Simulation summary

| compound | space group | theory | result |
|---|---|---|---|
| LaRh2SnGe | P4/nmm | DFT (r2SCAN) | theoretical band gap with SOC 0.00 eV |
| BaNiAgP | P4/nmm | DFT (r2SCAN) | average volume of barium atoms by Bader partitioning 27.5 Å³; average volume of nickel atoms by Bader partitioning 12.1 Å³; average volume of silver atoms by Bader partitioning 27.1 Å³; average volume of phosphorus atoms by Bader partitioning 22.0 Å³ |
| MgAgGa | Pmma, #51 | DFT (r2SCAN) | unscreened Drude plasma energy 7.57 eV; minimum unscreened plasma energy over polarizations 6.25 eV; lowest volume plasmon energy E_p 11.16 eV; plasmonic quality factor −ε_1/ε_2 at 633 nm 0.72; solar energy absorption of an opaque layer 20 %; T_lum (film thickness 10 nm) 15 % |
| K3LiU2Te6 | C2/m, #12 | r2SCAN+rVV10 | magnetization M 0.3 Bohr magnetons per atom |
| GdCo3O6 | C2/m, #12 | r2SCAN+U shifted to the HSE06 gap | direct-transition absorption onset at α = 1 × 10⁴ cm⁻¹ 4.21 eV; theoretical absorption onset energy minus bandgap 0.10 eV; direct-transition absorption onset at α = 10 × 10⁴ cm⁻¹ 4.35 eV; α_direct at λ = 589 nm 0.00 per μm; ideal PCE at 0.5 μm absorber thickness (direct transitions only) 0.0 % |
| BaNi3Zn2 | P6/mmm, #191 | DFT (r2SCAN) | G 44.9 GPa; E-modulus 116 GPa; Poisson ratio (ν) 0.30; calculated density 7.59 g/cm3; modulus of hydrostatic compression 94.1 GPa; elastic anisotropy index Aᵁ 0.06 |
| CaLa5Y4 | P4/mmm, #123 | DFT (r2SCAN) | elastic constant C11 60.4 GPa; elastic constant C12 2.7 GPa; elastic constant C13 23.3 GPa; elastic constant C33 38.1 GPa; elastic constant C44 28.5 GPa; elastic constant C66 15.0 GPa |
| Sc6RhAu5 | Cmmm, #65 | DFT (r2SCAN) | d_NN(Sc–Au) 2.80 Å; d_NN(Sc–Rh) 2.85 Å |
| MgHf2ZrRh4 | R-3m | DFT (r2SCAN) | DOS at E_F with SOC 0.77 per eV per atom; SOC-corrected cohesive energy 5.92 eV/atom |
| NiPt9Al2 | P4/mmm | DFT (r2SCAN) | Ni 3d contribution to N(E_F) in states per eV per Ni atom 1.59; Pt 5d contribution to N(E_F) in states per eV per Pt atom 0.87; Al 3p contribution to N(E_F) in states per eV per Al atom 0.11 |
| C4H4CoN2O10V4 | P21/m | r2SCAN+rVV10 | formation energy from the elements -1.5 eV/atom |
| BaMo2O3(PO4)(P2O7) | Cc, #9 | r2SCAN+U | bulk modulus B_0 58 GPa |